crystal & system & functional & remark & result \\
\hline
V_C close to the interface between nitrided SiO$_{2}$ and the polar faces of 4H-SiC & 3.2 Å into the 4H-SiC from interface 2, the C face, (000-1), of 4H-SiC against nitrided SiO2, at a site bonded to 4 Si, Fermi level at the VBM of 4H-SiC, against graphite & DFT (r2SCAN) & one site in one model; includes a wider rearrangement of the stack; the carrier is trapped on other atoms nearby; involves a charge that breaks a bond of the interface's own; not checked against measurements & E$_{f}$ (q = +1) 2.24 eV; E$_{f}$ (q = 0) 3.14 eV \\
COOH adsorbed on the Ru(0001) surface precovered with 5.9 × 10^14 Cl atoms/cm² & periodic surface cell of 1.02 square nanometres & RPBE//rev-vdW-DF2 & the same calculation in rev-vdW-DF2 missed its lab check on clean surfaces & formation energy referenced to gas-phase H$_{2}$O, CH$_{4}$ and H$_{2}$ 2.30 eV; adsorption energy relative to that on the clean surface (positive = destabilized) 0.43 eV \\